Computed values

copper aluminum selenide CuAl<sub>2</sub>Se<sub>4</sub> in Fd-3m / PBE / calculated band gap: 0.00 eV
strontium indium tantalum oxide Sr<sub>2</sub>InTaO<sub>6</sub> in C2/m / PBE / shortest distance from Sr to its first shell of neighbours: 2.516 Å / longest distance from Sr to its first shell of neighbours: 2.639 Å
trigonal trimagnesium dibismuthide / SevenNet-0 (machine-learned potential) / volume: 29.1 Å³ per atom
strontium hafnium titanium oxide Sr<sub>3</sub>HfTiO<sub>7</sub> in I4mm / MACE-MPA-0 (machine-learned potential) (remark: without LO-TO splitting) / top optical phonon: 702 cm⁻¹
scandium niobium chloride ScNbCl<sub>8</sub> in P2 / PBE (remark: doubtful: it includes the strain energy of another functional's geometry) / energy of formation: -1.64 eV per atom
Cl3 Ge2 I3 Rb2 in Pmmm / PBE / density: 3.681 g/cm³ / mean distance to the nearest neighbour: 2.963 Å / lattice constant a: 5.225 Å / lattice constant b: 5.773 Å / lattice constant c: 12.01 Å / mean distance from the Ge site to its 6 nearest neighbours: 2.834 Å
NbMo3N4 in P-6m2, -0.5% biaxial strain in the (0001) plane / PET-OMat-S (machine-learned potential) / volume: 10.2 Å³ per atom
CoPt intermetallic in Pm-3m / PBEsol / net moment: 1.13 μB per atom [experimental value: CoPt (L1_0, P4/mmm): saturation moment per atom = 0.95 μB (sample only partially ordered, neutron diffraction)]
ordered Mg<sub>0.25</sub>Zn<sub>0.75</sub>S in P-43m, -0.5% biaxial strain in the (111) plane / PET-MAD-S 1.6 (machine-learned potential) / volume: 20.2 Å³ per atom
copper aluminum telluride (CuAlTe<sub>2</sub>) in P3m1, -3% biaxial strain in the (0001) plane / PBE / volume: 27.4 Å³ per atom
strontium zirconium chromium oxide Sr<sub>4</sub>ZrCr<sub>3</sub>O<sub>12</sub> in Cmmm / PBE+U / net moment: 0.31 μB per atom
zinc-blende CdSe in F-43m / GW (G0W0@PBE) / calculated band gap: 1.27 eV [experimental value: band gap = 1.7 eV (zincblende, 300 K)]